DFT results

When La3 Rh4 Sb4 in #71 is calculated with r2SCAN, the mean Bader charge (La) is 1.58 e, the mean Bader charge (Rh) is -0.83 e and the mean Bader charge (Sb) is -0.35 e.
We ran r2SCAN on Fe1 Hf1 Mn1 Zr1 in #216 and found that its reflectance (450 nm) is 45 %, its reflectance (550 nm) is 42 %, its reflectance (633 nm) is 41 % and its reflectance (650 nm) is 43 %.
When Fe1 Hf1 Nb1 Si2 in #12 is calculated with r2SCAN, the states at the Fermi level is 0.59 per eV per atom.
When B4 Nb1 V1 in #191 is calculated with r2SCAN, the reflectance (450 nm) is 49 %, the reflectance (550 nm) is 58 %, the reflectance (633 nm) is 68 % and the reflectance (650 nm) is 70 %.
We ran r2SCAN+rVV10 on Cl8 Hg1 Re1 Tl2 in #2 and found that its volume is 28.4 Å³/atom.
When SrHf15O31 in P1 is calculated with r2SCAN, the shear modulus is 86.7 GPa, the Young's modulus is 227 GPa, the Poisson ratio is 0.31, the density is 9.59 g/cm³, the hydrostatic bulk modulus is 195 GPa and the universal anisotropy index is 0.34.
When TaNbS4 in P-6m2 is calculated with r2SCAN+rVV10, the electrons per atom (filled shells, Ta 5d) is 3.8, the electrons per atom (filled shells, Nb 4d) is 4.0, the electrons per atom (filled shells, S 3p) is 4.4 and the band centre from the Fermi level (filled shells, S 3p) is -3.25 eV.
We ran r2SCAN+rVV10 on C9H10O3 in #4 and found that its electron mass (along a) is 1.2 m_e and its electron mass (along b) is 1.7 m_e.
We ran r2SCAN on Ba5 Bi1 Si2 in #140 and found that its field gradient Vzz (Si) is 3.44 ×10²¹ V/m², its field gradient's asymmetry (Si) is 0.10, its field gradient Vzz (Bi) is 17.8 ×10²¹ V/m², its field gradient's asymmetry (Bi) is 0.00, its quadrupole coupling size (Bi) is 182 MHz and its highest NQR line (Bi) is 30.3 MHz.
When Cl3 I1 La4 O4 in #99 is calculated with r2SCAN+rVV10, the mean electron effective mass is 0.96 m_e.
We ran r2SCAN on O8 P2 Sr1 Zr1 in #164 and found that its electron mass (in the ab plane) is 0.75 m_e and its electron mass (along c) is 1.7 m_e.
When Al4 Cu2 La3 in #12 is calculated with r2SCAN, the colour CIELAB (L*) is 80, the colour CIELAB (a*) is 1, the colour CIELAB (b*) is 0.00 and the colour CIELAB (C*) is 1.
When Ac1 Ce2 O8 U1 in #47 is calculated with r2SCAN+U, the net magnetic moment is 0.00 μB/atom.
When Al1 Mg2 Pt4 Si3 in #115 is calculated with r2SCAN, the width of hyperbolic range is 0.00 eV and the mean interband ε2 from 800 to 2500 nm is 39.
When Cu1 La2 Pt1 in #11 is calculated with r2SCAN, the resistivity times mean free path along worst axis is 16.3 ×10⁻¹⁶ Ω m².
When Cd1 Ho4 Rh1 in #216 is calculated with r2SCAN (remark: metallic, and in good metals electrons carry most of the heat), the bulk over shear modulus is 2.20, the longitudinal sound speed is 3.29 km/s, the transverse sound speed is 1.75 km/s, the mean sound speed is 1.95 km/s, the Debye temperature is 198 K and the minimum lattice thermal conductivity is 0.44 W/(m K).